Simulation summary

CuIn5 [I4/mcm, No. 140], gold on the copper site (AuCu), sublattice concentration 1/4 | DFT (PBEsol) | density of states within about 0.4 eV of the Fermi level 0.386 states/eV per atom
Sc4Ru3Pd [P4/mmm, No. 123], neutral missing palladium atom (VPd), 32-atom supercell | HSE06 hybrid DFT | density of states within about 0.4 eV of the Fermi level 0.407 states/eV per atom
Mg2Ni3B [R-3m, No. 166], platinum on the nickel site (PtNi), sublattice concentration 1/12 | DFT (PBEsol) | density of states within about 0.4 eV of the Fermi level 0.461 states/eV per atom
WTiV2O8 [Cmmm], Ta substituting for V, 1 in 4 | optB86b-vdW | density of states within about 0.4 eV of the Fermi level 0.439 states/eV per atom | spin polarisation near the Fermi level 54.81 % | net spin moment of the cell 6.197 μB | largest spin moment on one atom 1.886 μB
BaSrMg4 [F-43m], neutral Sr vacancy, 24-atom cell | rMS-RPBEl | density of states within about 0.4 eV of the Fermi level 0.837 states/eV per atom
Sc2Te [P4/nmm, No. 129] | DFT (PBEsol) | density of states within about 0.4 eV of the Fermi level 0.991 states/eV per atom
Mg2Si [P-62m, No. 189], neutral magnesium-on-silicon antisite (MgSi) (site 1 of 2), 54-atom supercell | MS-PBEl | density of states within about 0.4 eV of the Fermi level 0.244 states/eV per atom
Sc6MnGa5 [Immm], Mg substituting for Sc (next to 6 Ga, 2 Mn and 6 Sc), 1 in 12 | HSE06 hybrid DFT | density of states within about 0.4 eV of the Fermi level 0.291 states/eV per atom
In7Al [Fm-3m], neutral In vacancy (next to 2 Al and 10 In), 32-atom cell | DFT (PBEsol) (remark: doubtful) | density of states within about 0.4 eV of the Fermi level 0.553 states/eV per atom
La8Ru3Pt2 [P-1, No. 2], neutral platinum-on-ruthenium antisite (PtRu) (6-fold site), 26-atom supercell | vdW-DF2 | density of states within about 0.4 eV of the Fermi level 0.776 states/eV per atom
SrLaAuGe [F-43m, No. 216], aluminum on the germanium site (AlGe), sublattice concentration 1/8 | r2SCAN+SOC | density of states within about 0.4 eV of the Fermi level 0.299 states/eV per atom
Zr7Te [Fm-3m, No. 225] | BEEF-vdW | density of states within about 0.4 eV of the Fermi level 1.220 states/eV per atom
SrZn3Ga2 [P6/mmm, No. 191], neutral missing gallium atom (VGa), 36-atom supercell | HISS | density of states within about 0.4 eV of the Fermi level 0.259 states/eV per atom
Mg2LaAg [F-43m, No. 216], neutral missing silver atom (VAg), 64-atom supercell | HSE06 hybrid DFT | density of states within about 0.4 eV of the Fermi level 0.538 states/eV per atom
YWO4 [C2/c, No. 15] | DFT (PBEsol) | density of states within about 0.4 eV of the Fermi level 0.459 states/eV per atom
Pd7Ni5 [C2/m, No. 12] | DFT (PBEsol) | density of states within about 0.4 eV of the Fermi level 1.466 states/eV per atom | spin polarisation near the Fermi level -54.17 % | largest spin moment on one atom 0.855 μB